When Mo(C2H5)Cl3 adsorbed on Mo(110) is calculated with rev-vdW-DF2 (remark: a bond is so stretched that an adsorbate may be little more than its pieces), the shortest Mo_ads–Mo_surf distance is 2.54 angstrom, the nearest surface Mo distance from adsorbate C is 2.39 angstrom, the nearest surface Mo distance from adsorbate H is 2.00 angstrom, the nearest surface Mo distance from adsorbate Cl is 2.51 angstrom, the Mo–C bond length in the adsorbate is 2.18 angstrom and the C–H bond length in the adsorbate is 1.18 angstrom.
We ran rev-vdW-DF2 on Mo(HBr)(NH)Br adsorbed on Mo/N-terminated β-Mo2N(001) (remark: the program warned about an electronic state) and found that its shortest Mo_ads–Mo_surf distance is 2.62 angstrom, its nearest surface Mo distance from adsorbate Br is 2.65 angstrom, its nearest surface Mo distance from adsorbate N is 2.02 angstrom, its maximum Mo-Br bond length within the adsorbate is 2.81 angstrom, its Br–H bond length in the adsorbate is 1.44 angstrom and its Mo–N bond length in the adsorbate is 1.88 angstrom.